Computed values

- MgSbS3, sheet: DFT (PBE) highest zone-centre vibration of the computed cell 365.6 cm⁻¹